L10 NiCo (110) surface, 8.6 Å thin film by DFT-LDA → work function φ 5.15 eV